Computed values

Within r²SCAN, Ta4Ir5Sb5 [I-4] is found to have a distance to the next valence band of 0.04 eV. K2NaInH6 [Fm-3m] was studied in r²SCAN, where its distance to the next valence band equals 1.46 eV. cubic Fr₂TlSbBr₆ [Fm3̄m, #225] was studied in r2SCAN+rVV10, where its distance to the next valence band equals 2.32 eV. RbAg2AsO4 [I-42m] was studied in r²SCAN, where its distance to the next valence band equals 0.76 eV. orthorhombic sodium gallium bromide (NaGaBr₄) [Pnma, #62] was studied in r2SCAN+rVV10, where its distance to the next valence band equals 0.00 eV. Tl3Pr2NdTe6 [C2/m] was studied in r2SCAN+rVV10, where its distance to the next valence band equals 0.89 eV. AgTcO4Br [C2/m] was studied in r²SCAN, where its distance to the next valence band equals 0.30 eV. monoclinic sodium lithium tin oxide (Na₃LiSn₂O₆) [C2/m, #12] was studied in r²SCAN, where its distance to the next valence band equals 0.00 eV. Within r²SCAN, Ag5SbS4Br2 [Amm2] is found to have a distance to the next valence band of 0.00 eV. Within r²SCAN, KAlH4 [I41/a] is found to have a distance to the next valence band of 0.36 eV. Within r2SCAN+rVV10, monoclinic C₁₂H₂₁F₂NO₃S [P2₁, #4] is found to have a distance to the next valence band of 0.00 eV. monoclinic C₆H₂N₃Cl₃ [P2₁, #4] was studied in r2SCAN+rVV10, where its distance to the next valence band equals 0.00 eV. rhombohedral strontium cadmium bismuth iodide (SrCdBiI) [R3̄m, #166] was studied in r2SCAN+rVV10, where its distance to the next valence band equals 0.00 eV. Within r²SCAN, orthorhombic rubidium lithium holmium oxide (RbLiHo₂O₄) [Cmcm, #63] is found to have a distance to the next valence band of 0.00 eV. Within r²SCAN, Rb2NaAl2(PO4)3 [P21/c] is found to have a distance to the next valence band of 0.00 eV. orthorhombic Y₂Si(PO₄)₂(P₂O₇) [P2₁2₁2, #18] was studied in r²SCAN, where its distance to the next valence band equals 0.00 eV. Within r2SCAN+rVV10, monoclinic cesium sodium silver chloride (CsNaAgCl₃) [P2₁/m, #11] is found to have a distance to the next valence band of 0.04 eV. Ca8P5Cl [I-4] was studied in r²SCAN, where its distance to the next valence band equals 0.00 eV. Rb3Na2AuSb2 [R-3m] was studied in r2SCAN+rVV10, where its distance to the next valence band equals 0.00 eV. AgPd2S3 [P-3m1] was studied in r²SCAN, where its distance to the next valence band equals 0.36 eV. Within r²SCAN, trigonal BiGaTeO₆ [P3̄1c, #163] is found to have a distance to the next valence band of 1.10 eV. monoclinic K₂SmP₂S₇ [C2, #5] was studied in r2SCAN+rVV10, where its distance to the next valence band equals 0.01 eV. tetragonal cesium silver bromide (Cs₂AgBr₇) [I4/mmm, #139] was studied in r2SCAN+rVV10, where its distance to the next valence band equals 0.83 eV. monoclinic C₁₄H₈O₂ [P2₁/c, #14] was studied in r2SCAN+rVV10, where its distance to the next valence band equals 0.00 eV. RbLaW2O8 [C2/m] was studied in r²SCAN, where its distance to the next valence band equals 0.04 eV. monoclinic TaAsO₄ [Pc, #7] was studied in r²SCAN, where its distance to the next valence band equals 0.56 eV. Within r²SCAN, orthorhombic calcium holmium copper sulfide (CaHoCuS₃) [Cmcm, #63] is found to have a distance to the next valence band of 0.00 eV. Within r²SCAN, rhombohedral Zn₄SeS₃ [R3m, #160] is found to have a distance to the next valence band of 0.00 eV. Within r²SCAN, orthorhombic ThH₂Po [Pmmn, #59] is found to have a distance to the next valence band of 0.41 eV. Within r²SCAN, trigonal K₂SeF₆ [P3̄m1, #164] is found to have a distance to the next valence band of 2.23 eV. Within r2SCAN+rVV10, orthorhombic RbLi₂Br₂Cl [Cmcm, #63] is found to have a distance to the next valence band of 0.00 eV. trigonal barium magnesium bismuth hydride (BaMgBiH) [P3m1, #156] was studied in r2SCAN+rVV10, where its distance to the next valence band equals 0.05 eV.